HfSeS in P3m1 | r2SCAN+rVV10 | lattice thermal conductivity in its best direction at 300 K by the Boltzmann equation in r2SCAN: 14.50 W/(m K)
MgAl10O16 in Cm, temperature: 300 | r2SCAN | lattice thermal conductivity in its best direction at 300 K by the Boltzmann equation in r2SCAN: 24.99 W/(m K) | mean lattice thermal conductivity with one isotope of each element at 300 K by the Boltzmann equation in r2SCAN: 22.98 W/(m K) | share of the heat-carrying phonons' scattering that is by four-phonon collisions at 300 K by the Boltzmann equation in r2SCAN: 2.1 % | free path beyond which half of the heat is carried at 300 K by the Boltzmann equation in r2SCAN: 122.3 nm | lattice thermal conductivity along a at 300 K by the Boltzmann equation in r2SCAN: 23.82 W/(m K) | lattice thermal conductivity along b at 300 K by the Boltzmann equation in r2SCAN: 24.98 W/(m K)